Relaxed structures from a DFT study of CH2CCHC adsorbed on Al/Cu-terminated θ-CuAl2(101)

They can include metastable forms and reference structures, such as a clean host or a free molecule. Learned potentials proposed many of the starting structures, and made any amorphous part.

A slab (Al48C4Cu24H3), relaxed in rev-vdW-DF2 with the first 30 atoms held:
79
Lattice="12.0884 0 0 -3.0221 11.6434 0 0 0 22.5" pbc="T T F"
Al 3.979 2.763 6
Al 10.023 2.763 6
Al 0.957 6.644 6
Al 7.001 6.644 6
Al -2.065 10.525 6
Al 3.979 10.525 6
Cu 0 1.254 6.348
Cu 6.044 1.254 6.348
Cu 3.022 5.135 6.348
Cu 9.066 5.135 6.348
Cu 0 9.016 6.348
Cu 6.044 9.016 6.348
Al 0.957 3.626 6.696
Al 7.001 3.626 6.696
Al 3.979 7.507 6.696
Al 10.023 7.507 6.696
Al 0.957 11.388 6.696
Al 7.001 11.388 6.696
Al 2.065 1.235 7.896
Al 8.11 1.235 7.896
Al -0.957 5.116 7.896
Al 5.088 5.116 7.896
Al 2.065 8.997 7.896
Al 8.11 8.997 7.896
Cu 3.022 3.607 8.244
Cu 9.066 3.607 8.244
Cu 0 7.488 8.244
Cu 6.044 7.488 8.244
Cu 3.022 11.369 8.244
Cu 9.066 11.369 8.244
Al 5.112 2.094 8.586
Al 11.117 2.066 8.606
Al 2.045 5.967 8.582
Al 8.06 5.961 8.588
Al -0.985 9.848 8.578
Al 5.076 9.848 8.593
Al 0.935 3.57 9.723
Al 3.932 7.469 9.727
Al 10.041 7.455 9.744
Al 0.948 11.343 9.716
Al 7.011 11.319 9.745
Al 7.024 3.575 9.829
Cu 3.048 2.051 10.109
Cu 3.004 9.84 10.114
Cu 9.044 9.806 10.127
Cu 9.073 2.035 10.158
Cu 0.041 5.942 10.177
Cu 5.949 5.909 10.203
Al 0.962 0.536 10.501
Al 7.079 0.462 10.45
Al 10.023 4.377 10.461
Al 6.972 8.277 10.512
Al 0.912 8.368 10.473
Al 3.972 4.363 10.633
Al 8.127 5.941 11.515
Al 5.107 1.879 11.602
Al 11.144 1.992 11.689
Al -1.036 9.822 11.672
Al 5.013 9.785 11.724
Al 1.917 6.126 11.886
Cu 9.144 0.382 12.033
Cu 2.994 0.508 12.026
Cu -0.111 4.31 12.014
Cu 9.094 8.212 12.015
Cu 2.931 8.342 12.015
Al 1.879 2.808 12.238
Cu 6.252 4.275 12.173
Al -1.356 6.441 12.347
Al 4.921 7.036 12.267
Al 7.795 10.315 12.346
Al 1.635 10.405 12.322
Al 7.731 2.357 12.37
C 2.933 4.52 12.481
C 4.031 4.5 13.387
C 5.088 5.476 13.498
H 4.125 3.635 14.073
C 6.255 5.13 14.199
H 7.055 5.856 14.36
H 6.276 4.251 14.855

A slab (Al48C4Cu24H3), relaxed in rev-vdW-DF2 with the first 30 atoms held:
79
Lattice="12.0884 0 0 -3.0221 11.6434 0 0 0 22.5" pbc="T T F"
Al 3.979 2.763 6
Al 10.023 2.763 6
Al 0.957 6.644 6
Al 7.001 6.644 6
Al -2.065 10.525 6
Al 3.979 10.525 6
Cu 0 1.254 6.348
Cu 6.044 1.254 6.348
Cu 3.022 5.135 6.348
Cu 9.066 5.135 6.348
Cu 0 9.016 6.348
Cu 6.044 9.016 6.348
Al 0.957 3.626 6.696
Al 7.001 3.626 6.696
Al 3.979 7.507 6.696
Al 10.023 7.507 6.696
Al 0.957 11.388 6.696
Al 7.001 11.388 6.696
Al 2.065 1.235 7.896
Al 8.11 1.235 7.896
Al -0.957 5.116 7.896
Al 5.088 5.116 7.896
Al 2.065 8.997 7.896
Al 8.11 8.997 7.896
Cu 3.022 3.607 8.244
Cu 9.066 3.607 8.244
Cu 0 7.488 8.244
Cu 6.044 7.488 8.244
Cu 3.022 11.369 8.244
Cu 9.066 11.369 8.244
Al 5.067 2.087 8.593
Al 11.088 2.062 8.576
Al 2.032 5.951 8.607
Al 8.107 5.968 8.616
Al -0.961 9.847 8.606
Al 5.052 9.841 8.58
Al 0.969 3.545 9.712
Al 3.994 7.449 9.727
Al 6.993 11.321 9.745
Al 6.996 3.565 9.757
Al 10.04 7.46 9.763
Al 0.974 11.328 9.77
Cu 3.019 2.045 10.135
Cu 8.983 2.009 10.111
Cu 6.048 5.926 10.143
Cu 2.986 9.77 10.142
Cu 9.061 9.825 10.132
Cu -0.013 5.904 10.196
Al 6.956 0.463 10.52
Al 3.994 4.43 10.464
Al 9.966 4.376 10.514
Al 7.026 8.272 10.491
Al 0.994 0.53 10.566
Al 0.957 8.199 10.55
Al 10.977 1.822 11.597
Al 5.054 2.011 11.716
Al 8.111 5.947 11.701
Al 5.032 9.714 11.653
Al -1.016 9.772 11.694
Al 2.045 5.871 11.808
Cu -0.142 4.035 11.882
Cu 8.991 0.375 12.034
Cu 6.088 4.328 12.037
Cu 3.049 8.172 12.038
Cu 9.075 8.236 12.026
Cu 3.075 0.434 12.06
Al 7.727 2.528 12.335
Al 4.79 6.491 12.31
Al 1.675 10.264 12.345
Al 7.706 10.314 12.34
Al 2.302 2.815 12.398
Al -1.06 6.791 12.35
C 1.448 4.473 13.107
C 0.345 4.632 13.95
C -0.466 5.863 14.042
H 0.061 3.833 14.656
C -1.04 6.24 15.205
H -1.698 7.11 15.272
H -0.861 5.697 16.142

A slab (Al48C4Cu24H3), relaxed in rev-vdW-DF2 with the first 30 atoms held:
79
Lattice="12.0884 0 0 -3.0221 11.6434 0 0 0 22.5" pbc="T T F"
Al 3.979 2.763 6
Al 10.023 2.763 6
Al 0.957 6.644 6
Al 7.001 6.644 6
Al -2.065 10.525 6
Al 3.979 10.525 6
Cu 0 1.254 6.348
Cu 6.044 1.254 6.348
Cu 3.022 5.135 6.348
Cu 9.066 5.135 6.348
Cu 0 9.016 6.348
Cu 6.044 9.016 6.348
Al 0.957 3.626 6.696
Al 7.001 3.626 6.696
Al 3.979 7.507 6.696
Al 10.023 7.507 6.696
Al 0.957 11.388 6.696
Al 7.001 11.388 6.696
Al 2.065 1.235 7.896
Al 8.11 1.235 7.896
Al -0.957 5.116 7.896
Al 5.088 5.116 7.896
Al 2.065 8.997 7.896
Al 8.11 8.997 7.896
Cu 3.022 3.607 8.244
Cu 9.066 3.607 8.244
Cu 0 7.488 8.244
Cu 6.044 7.488 8.244
Cu 3.022 11.369 8.244
Cu 9.066 11.369 8.244
Al 5.087 2.107 8.577
Al 11.097 2.069 8.567
Al 2.029 5.946 8.579
Al 8.094 5.98 8.577
Al -0.986 9.842 8.575
Al 5.031 9.833 8.596
Al 0.967 3.552 9.702
Al 3.973 7.435 9.745
Al 6.993 11.325 9.731
Al 0.95 11.361 9.724
Al 7.019 3.58 9.76
Al 10.009 7.468 9.769
Cu 9.044 2.02 10.142
Cu 3.022 2.063 10.104
Cu 5.995 5.927 10.143
Cu -0.038 5.905 10.152
Cu 2.946 9.785 10.167
Cu 9.055 9.802 10.189
Al 10.086 4.254 10.444
Al 6.992 0.502 10.483
Al 0.939 0.599 10.466
Al 4.01 4.352 10.472
Al 6.961 8.265 10.529
Al 0.911 8.185 10.571
Al 8.022 5.806 11.536
Al 2.016 5.766 11.63
Al 11.056 1.933 11.707
Al 5.043 1.978 11.683
Al 4.987 9.776 11.68
Al -1.077 10.024 11.68
Cu 9.029 0.431 12.032
Cu 3.054 0.546 12.003
Cu 0.034 4.211 11.974
Cu 6.046 4.281 12.028
Cu 3.044 8.123 12.019
Cu 8.962 8.234 12.107
Al -1.449 6.153 12.203
Al 7.685 2.501 12.343
Al 1.724 10.445 12.29
Al 7.659 10.354 12.325
Al 1.715 2.555 12.355
Al 4.643 6.321 12.366
C 0.459 8.884 12.422
C -1.577 7.678 13.458
C -0.474 8.626 13.454
C 9.369 7.905 14.239
H -0.333 9.16 14.413
H 8.653 7.109 14.451
H 9.315 8.778 14.902

A slab (Al48C4Cu24H3), relaxed in rev-vdW-DF2 with the first 30 atoms held:
79
Lattice="12.0884 0 0 -3.0221 11.6434 0 0 0 22.5" pbc="T T F"
Al 3.979 2.763 6
Al 10.023 2.763 6
Al 0.957 6.644 6
Al 7.001 6.644 6
Al -2.065 10.525 6
Al 3.979 10.525 6
Cu 0 1.254 6.348
Cu 6.044 1.254 6.348
Cu 3.022 5.135 6.348
Cu 9.066 5.135 6.348
Cu 0 9.016 6.348
Cu 6.044 9.016 6.348
Al 0.957 3.626 6.696
Al 7.001 3.626 6.696
Al 3.979 7.507 6.696
Al 10.023 7.507 6.696
Al 0.957 11.388 6.696
Al 7.001 11.388 6.696
Al 2.065 1.235 7.896
Al 8.11 1.235 7.896
Al -0.957 5.116 7.896
Al 5.088 5.116 7.896
Al 2.065 8.997 7.896
Al 8.11 8.997 7.896
Cu 3.022 3.607 8.244
Cu 9.066 3.607 8.244
Cu 0 7.488 8.244
Cu 6.044 7.488 8.244
Cu 3.022 11.369 8.244
Cu 9.066 11.369 8.244
Al 5.101 2.089 8.573
Al 11.111 2.063 8.584
Al 2.063 5.971 8.597
Al 8.054 5.962 8.592
Al -0.99 9.841 8.579
Al 5.106 9.86 8.593
Al 0.939 3.531 9.691
Al 0.968 11.305 9.728
Al 7.002 3.571 9.804
Al 10.025 7.443 9.756
Al 3.984 7.453 9.786
Al 7.029 11.329 9.764
Cu 3.044 1.982 10.067
Cu 0.001 5.939 10.136
Cu 3.046 9.833 10.106
Cu 9.059 9.803 10.147
Cu 9.106 2.067 10.167
Cu 5.967 5.918 10.224
Al 0.944 8.387 10.447
Al 0.992 0.493 10.504
Al 7.101 0.491 10.462
Al 10.11 4.359 10.513
Al 7.02 8.261 10.505
Al 3.883 4.332 10.643
Al 5.083 1.865 11.608
Al 8.116 5.857 11.589
Al 11.209 2.042 11.675
Al 1.933 6.22 11.73
Al -1.006 9.774 11.678
Al 5.07 9.823 11.689
Cu 3.053 0.423 12.032
Cu 9.175 0.449 12.042
Cu 0.174 4.348 12.046
Cu 9.113 8.181 12.033
Cu 3.074 8.321 12.011
Cu 5.999 4.221 12.081
Al 7.746 2.511 12.341
Al 1.929 2.591 12.283
C 2.666 4.486 12.336
Al 1.71 10.349 12.339
Al -1.31 6.42 12.354
Al 5.162 7.058 12.45
Al 7.762 10.279 12.367
C 3.467 4.958 13.48
C 4.851 5.09 13.453
C 5.524 6.134 14.239
H 2.934 5.316 14.38
H 6.587 5.995 14.467
H 4.955 6.585 15.068

A slab (Al48C4Cu24H3), relaxed in rev-vdW-DF2 with the first 30 atoms held:
79
Lattice="12.0884 0 0 -3.0221 11.6434 0 0 0 22.5" pbc="T T F"
Al 3.979 2.763 6
Al 10.023 2.763 6
Al 0.957 6.644 6
Al 7.001 6.644 6
Al -2.065 10.525 6
Al 3.979 10.525 6
Cu 0 1.254 6.348
Cu 6.044 1.254 6.348
Cu 3.022 5.135 6.348
Cu 9.066 5.135 6.348
Cu 0 9.016 6.348
Cu 6.044 9.016 6.348
Al 0.957 3.626 6.696
Al 7.001 3.626 6.696
Al 3.979 7.507 6.696
Al 10.023 7.507 6.696
Al 0.957 11.388 6.696
Al 7.001 11.388 6.696
Al 2.065 1.235 7.896
Al 8.11 1.235 7.896
Al -0.957 5.116 7.896
Al 5.088 5.116 7.896
Al 2.065 8.997 7.896
Al 8.11 8.997 7.896
Cu 3.022 3.607 8.244
Cu 9.066 3.607 8.244
Cu 0 7.488 8.244
Cu 6.044 7.488 8.244
Cu 3.022 11.369 8.244
Cu 9.066 11.369 8.244
Al 5.072 2.085 8.587
Al 11.122 2.089 8.579
Al 2.059 5.974 8.594
Al 8.088 5.96 8.584
Al 5.058 9.842 8.618
Al -0.969 9.866 8.584
Al 0.978 3.547 9.724
Al 6.987 3.591 9.739
Al 10.024 7.48 9.706
Al 6.986 11.366 9.737
Al 4 7.438 9.767
Al 0.965 11.34 9.751
Cu 3.02 2.039 10.15
Cu 9.036 2.072 10.115
Cu 0 5.916 10.119
Cu 6.101 5.941 10.202
Cu 2.963 9.802 10.156
Cu 9.057 9.866 10.179
Al 6.886 8.364 10.441
Al 1.035 0.448 10.523
Al 6.975 0.54 10.496
Al 3.989 4.389 10.518
Al 9.942 4.433 10.501
Al 0.819 8.299 10.619
Al 11.084 2.056 11.578
Al 5.04 2.013 11.696
Al 2.04 5.911 11.655
Al 5.051 9.848 11.721
Cu 8.871 8.199 11.808
Cu 3.063 0.419 12.05
Cu 9.037 0.492 11.996
Cu 0.089 4.259 11.974
Cu 3.045 8.213 12.028
Cu 6.012 4.314 12.071
Al -1.049 9.724 12.087
Al 8.096 5.643 12.152
Al 7.739 2.604 12.328
Al -1.145 6.367 12.265
Al 4.728 6.465 12.342
Al 1.726 2.516 12.353
Al 1.718 10.34 12.358
Al 8.136 11.011 12.353
C 9.293 6.828 13.219
C -2.377 9.296 13.617
C 9.081 8.061 13.927
C 9.071 10.542 14.096
H -2.326 11.358 14.349
H 8.237 8.11 14.638
H 8.32 10.403 14.892
